Simulation summary

Compound  Space group  System  Method  Remark  Result
amorphous Si2N2O  -  reaction Si-O + HF → Si-F + H-O of one molecule with one Si-O bond, at one 1.68 Å bond picked for a low product, with the attacked Si bonded to 3 O and 1 N, and the leaving O to 2 Si at an angle of 89° to the bond  r2SCAN+rVV10  a learned potential made the glass; other bonds change too; the molecule splits at another bond first  ZPE correction to the reaction energy (from the gas-phase molecule and pristine glass) 0.12 eV
vapor-phase conversion of Nb(CH$_{3}$O)$_{5}$ and BH$_{3}$ into NbH(CH$_{3}$O)$_{4}$ and BH$_{2}$OCH$_{3}$ by exchange of ligands  -  -  collision theory for hard spheres 5 Å across  not checked against measurements; no saddle was found, and the real rate may be far lower  log10 of the upper-bound bimolecular rate constant in cm³/(molecule·s) at 100 °C (high-pressure limit) -9.2; log10 of the upper-bound bimolecular rate constant in cm³/(molecule·s) at 200 °C (high-pressure limit) -9.2; log10 of the upper-bound bimolecular rate constant in cm³/(molecule·s) at 300 °C (high-pressure limit) -9.1; log10 of the upper-bound bimolecular rate constant in cm³/(molecule·s) at 400 °C (high-pressure limit) -9.1
F interstitial in an amorphous In-Zn mixed oxide (In:Zn = 5:1 by moles of metal)  -  net charge -1, twofold-coordinated fluoride, F–In distances 2.14 and 2.21 Å  r2SCAN meta-GGA  a learned potential made the glass  highest harmonic vibrational frequency of the defect atoms (host fixed) 376 1/cm; net atomic charge of that F from Bader analysis -0.79 e
a-Si$_{3}$N$_{4}$ with 4.3 NH$_{2}$/nm² and 4.3 NH/nm²  -  reaction N-H* + Ru(tmm)(CO)3 → N-Ru(CO)3(tmm·H)* (Ru(tmm)(CO)3 = tricarbonyl(trimethylenemethane)ruthenium) at a full inhibitor layer of dichlorodimethylsilane (bound by SiMe2Cl2 + H* → SiC2H6Cl* + HCl; 2.6 per nm²), 1.16 nm² surface unit cell  ωB97M-V//r2SCAN+rVV10  not checked against measurements; from a constrained structure, not a true saddle; its edge-sharing tetrahedra may be unusually reactive; one patch of a glass that a learned potential made; the slab has a lower form  apparent barrier (transition state vs. separated reactants) 1.94 eV; surface reaction barrier starting from the adsorbed state 2.55 eV; transition-state energy difference between the inhibited and uninhibited surfaces (inhibited − uninhibited, each at its best site) 1.39 eV
RuSb  #62  -  TASK  not checked against measurements  Sharvin conductance per unit area through the (111) plane 0.667 ×10¹⁵ S/m²; average Sharvin conductance per unit area over all plane orientations 0.611 ×10¹⁵ S/m²
a-SiO$_{2}$ with a surface OH coverage of 4.1 per nm²  -  reaction [C2H3O2]* + Mo(cht)(CO)3 → [C2H3O2]Mo(cht)(CO)2* + CO (Mo(cht)(CO)3 = tricarbonyl(cycloheptatriene)molybdenum) at a full inhibitor layer of acetic acid (bound by AcOH + OH* → C2H3O2* + H2O; 3.4 per nm²), less one molecule per cell,, at a gas pressure of 10 Pa, in a 1.45 nm² simulation cell  transition-state theory on optB88-vdW//r2SCAN+rVV10  not checked against measurements; an unconfirmed saddle; one patch of a glass that a learned potential made; the slab has a lower form; with estimated vibrations  log₁₀ of the net reaction rate per surface site (s⁻¹) at 150 °C, side reactions ignored -9.7; log₁₀ of the net reaction rate per surface site (s⁻¹) at 250 °C, side reactions ignored -8.0; log₁₀ of the net reaction rate per surface site (s⁻¹) at 350 °C, side reactions ignored -6.9
gas-phase reaction GaMe(OMe)2 → Ga(OMe)2 + Me  -  -  a collision-limit estimate on CCSD(T)//PBE0-D3(BJ)  not checked against measurements  log10 of an upper bound on the high-pressure rate constant in s⁻¹ at 200 °C -17.9; log10 of an upper bound on the high-pressure rate constant in s⁻¹ at 300 °C -11.6; log10 of an upper bound on the high-pressure rate constant in s⁻¹ at 400 °C -7.2
Σ5 (310)[001] symmetric tilt grain boundary in bcc Mo  -  pulled along its normal at 0 K with the lateral lattice held, 26-site bicrystal 3.2 Å across at its narrowest with boundaries 13 Å apart  r2SCAN meta-GGA  not checked against measurements  change in the ideal tensile strength from the perfect crystal's (that being pulled the same way in its smallest cell) -18.3 %
cation-codoped polar orthorhombic Hf$_{0.5}$Zr$_{0.5}$O$_{2}$ containing Lu (12.5% of cation sites) and Nb (12.5% of cation sites)  -  zero stress, single Hf$_{12}$Zr$_{12}$Lu$_{4}$Nb$_{4}$O$_{64}$ SQS, lowest-energy unconstrained switching path found, 32 f.u. reversed  DFT (PBEsol)  not checked against measurements  barrier height for polarization switching 33.6 meV per formula unit
gas-phase dissociative electron attachment e⁻ + SeH(OiPr) → Se(OiPr) + H⁻  -  -  CCSD(T)//ωB97X-D3(BJ)  not checked against measurements  thermodynamic threshold (T = 0 K) 2.22 eV
atomic H adsorbed on Rh(111) precovered with 3.0 CH2CHCH2 per nm²  -  1.01 nm² cell  RPBE//rev-vdW-DF2  the same calculation in rev-vdW-DF2 missed its lab check on clean surfaces  energy of formation from H$_{2}$(g) -0.31 eV; shift in adsorption energy vs. the clean surface (positive if weaker) 0.06 eV
monoclinic (P21/c) Hf0.5Zr0.5O2 with Sc on 12.5% of the cation sites and compensating vacancies on 3.12% of the O sites  -  clamped to the polar phase's (001) plane at +2% biaxial strain, in its own lowest orientation, one quasi-random Hf14Zr14Sc4O62 cell  r2SCAN+rVV10  -  V/N$_{cation}$ 34.71 Å³; σ$_{∥}$ (mean in-plane stress, tensile positive) -0.1 GPa
Si-N bond scission by aqueous H$_{3}$PO$_{4}$ in Si(NHSiH$_{3}$)F$_{2}$-NHSiH$_{3}$ (a model cluster for Si3N4)  -  explicit solvation by 3 further H2O, 1 mol dm⁻³ etchant, associative mechanism as an alternative to the lowest route found  ωB97M-V/SMD//B3LYP-D4  this method missed its lab check; ωB97M-V's Si-N barriers are far below those from measured etch rates  activation free energy at 25 °C (largest rise from the reactants or any earlier minimum) 39.5 kJ mol⁻¹
amorphous HfO2 with 6.7 OH per nm²  -  MoCl5 adsorbed on a full inhibitor layer of butylphosphonic acid (bound by BuPO3H2 + OH* → PC4H10O3* + H2O; 3.3 per nm²), less one molecule per cell,, 1.19 nm² cell  rev-vdW-DF2//r2SCAN+rVV10  not checked against measurements; includes a rearrangement of the surface; one patch of a glass that a learned potential made  ΔE$_{ads}$ for the molecularly adsorbed state (negative = stable) -1.19 eV
Ag at the Σ13 (320)[001] symmetric tilt grain boundary in fcc Cu  -  substituting for Cu, 1.45 solute atoms per nm²  r2SCAN meta-GGA  -  shortest Ag-Cu contact 2.70 Å; q$_{Bader}$(Ag solute) -0.09 e; expansion normal to the boundary relative to the clean boundary 0.07 Å
amorphous MoO$_{3}$ with an OH density of 4.1 nm⁻², as a model of native Mo oxide  -  reaction O-[C6H11]* + HfCl4 → O-HfCl3* + [C6H11]Cl at a full inhibitor layer of 3-hexyne (bound by hexyne + H* → C6H11*; 2.7 per nm²), less one molecule per cell,, 1.46 nm² surface unit cell  r2SCAN+rVV10  not checked against measurements; one patch of a glass that a learned potential made  energy change of reaction from isolated reactants to adsorbed products 0.20 eV; reaction energy from the separated reactants to the separated products 0.74 eV
SF$_{4}$ adsorbed on TiN(111) with a full monolayer of NH at the next N lattice sites  -  associative (non-dissociative) adsorption at 1.08 nm⁻²  rev-vdW-DF2  not checked against measurements; an idealized termination  adsorption energy, defined as E(adsorbate/surface) − E(surface) − E(free adsorbate) -0.38 eV
Si(111) slab with every first-layer Si singly terminated by H  -  Ru atom (bonded to 4 O) of intact adsorbed RuO4, θ = 0.87 nm⁻²  HSE06 ΔSCF on r2SCAN+rVV10 geometries  its lab check passed, but had no case like this; its calibration, in a metal, may not carry over; at best metastable, as a reacted form is lower; a bond of the surface opens; less sure, as electrons probably drifted into a level that the hole pulls down; functionals disagree widely; less sure for a transition metal in a compound  Ru 3d5/2 BE (vs. E$_{vac}$ of the adsorbate-free surface, one-point calibration to experiment) 289.10 eV
reaction CH3* → CH2* + H* on Al-terminated θ-CuAl2(001) precovered with 4.1 CH3 per nm²  -  1.46 nm² surface supercell  rev-vdW-DF2  this method missed its lab check on clean surfaces' barriers; the surface itself rearranges  activation energy (E$_{a}$) relative to the adsorbed reactant state 1.48 eV; E$_{TS}$ − E(separately adsorbed products) 1.66 eV; ΔΔE_TS (covered − clean, each vs. gas phase) -0.01 eV
Cl in place of one Si atom 5.1 Å below the Si-terminated C49-TiSi2(021) surface  -  axes a < c < b  rev-vdW-DF2  this method missed its lab check on pure metals; the real surface would probably be partly covered by its own adatoms  E$_{sub}$ (Cl from HCl(g) − ½H$_{2}$(g), Si to Si(s)) 2.50 eV
reaction PtCl2(CO)2(g) + 2 SiH3N(CH3)2(g) → PtSi(s) + 2 CH3NCH2(g) + SiCl2(g) + 2 CO(g) + 4 H2(g)  -  -  ωB97M(2) with measured sublimation enthalpies and rev-vdW-DF2's formation energy of the solid  the same calculation in ωB97M-V missed its lab check  ΔH_298K for the reaction 1.70 eV
the aqueous half-reaction [CrF4(H2O)2]⁻ + e⁻ ⇌ [CrF4]²⁻ + 2 H2O  -  -  r2SCAN-D4/SMD//B3LYP-D4 with no outer waters and a literature proton hydration energy  the same calculation in ωB97M-V/SMD missed its lab check; the method's mean absolute error on like measurements is 0.26 V  E° vs SHE -1.64 V
MoF$_{6}$ adsorbed on the clean β-Ga$_{2}$O$_{3}$(010) surface  -  coverage 0.73 per nm², reacted: split into MoF4 (on Ga and O) and 2 × F (on Ga), 2 Mo-F bonds opened  rev-vdW-DF2//r2SCAN+rVV10  not checked against measurements; the surface is metastable, as it has a lower form; other products may be lower  reactive adsorption energy relative to the gas-phase molecule (negative = exothermic) -4.20 eV
amorphous In-Ga-Zn oxide (In:Ga:Zn = 10:1:1)  -  O atom (bonded to 3 In and 1 Zn; 2.78 Å from the defect) at an O vacancy (charge +2; the missing O was bonded to 3 In and 1 Zn; nearest metals Zn at 2.1 Å, In at 2.2 Å, In at 2.3 Å, In at 2.3 Å and Ga at 3.4 Å)  r2SCAN meta-GGA  such values missed their lab check; a learned potential made the glass  electric quadrupole coupling constant C_Q of the O-17 nucleus 3.36 MHz; quadrupolar asymmetry parameter η$_{Q}$ 0.38